Computed values

SrZnSi (P-6m2)
functional: optPBE-vdW
volume: 24.5 Å³ per atom

In3GaSe3S, neutral selenium monovacancy (site 3 of 3) in a sheet, 32-atom cell, from the pure elements
functional: TM
remark: doubtful: it includes the strain energy of another functional's geometry
defect formation energy: 2.03 eV

LiMnBO3 (P-6), neutral F interstitial, 36-atom cell
functional: HSE12s
remark: not the ground state
calculated widest gap near the Fermi level: 2.817 eV
calculated gap between filled and empty levels: 2.817 eV
net spin moment of the cell: 29 μB
largest spin moment on one atom: 4.396 μB

Hf4C3N (P4/mmm)
functional: PBEsol
lowest optical phonon at the zone centre (negative if imaginary): 111.9 cm⁻¹

calcium squarate(110) surface (I4_1/amd), 7.3 Å film
functional: HSE06
ionization potential: 7.99 eV

Hf4PdCu (P4/mmm)
functional: r²SCAN
lattice constant a: 3.198 Å
lattice constant c: 11.10 Å

Bi5Sb7(010) surface (Cm), 13.2 Å film
functional: r²SCAN
mean distance to the nearest neighbour: 2.935 Å
distance between the film's outermost nuclei: 11.29 Å

In2Al5Sb7 (Imm2), neutral Sb vacancy (site 1 of 4), 28-atom cell
functional: HSE06
remark: doubtful: a missing or small moment may come from starting with too little spin, or none
calculated gap between filled and empty levels: 0.000 eV
net spin moment of the cell: 0.000 μB
largest spin moment on one atom: 0.000 μB

GeBi2Te4 (R-3m), titanium-for-bismuth substitution, 1 in 8
functional: revPBE0
calculated gap between filled and empty levels: 1.459 eV
net spin moment of the cell: 1 μB
largest spin moment on one atom: 1.000 μB

Li4NpO5 (I4/m)
functional: PBEsol+SOC
remark: doubtful: the moment doesn't fit the electron count, so bands are partly filled on this k-mesh
largest spin moment on one atom: 0.957 μB
largest orbital moment on one atom, in size: 0.629 μB

Sc2CuGe2 (C2/m)
functional: PBEsol
lowest optical phonon at the zone centre (negative if imaginary): 87.04 cm⁻¹

Cd2Hg3ZnS6 (P3m1), neutral sulfur monovacancy (site 5 of 6), 48-atom cell
functional: r²SCAN
calculated widest gap near the Fermi level: 0.777 eV
calculated gap between filled and empty levels: 0.777 eV

La2Rh4GaAs3 (C222), palladium-for-rhodium substitution (site 2 of 3), 1 in 12
functional: r²SCAN
lattice constant a: 6.121 Å
lattice constant b: 6.008 Å
lattice constant c: 10.12 Å
mean distance from the doped site to its 4 nearest neighbours: 2.561 Å
change in volume per atom: 0.682 %

Mg2AgAlSe4 (I-42m)
functional: TASK
calculated band gap: 3.53 eV

PtB (I4/mmm), (100) surface, 3.8 Å film
functional: TM
remark: doubtful: it includes the strain energy of another functional's geometry
surface energy: 2.19 J/m²

Cd3Zn2SSe4 (R3m)
functional: MACE-MPA-0+D3(BJ) (machine-learned potential)
energy of formation: -0.62 eV per atom